tetragonal In2Cu2NiAuZr2 in P-4m2 by WC -> average DOS within approximately ±0.2 eV of the Fermi level 0.239 states/eV per atom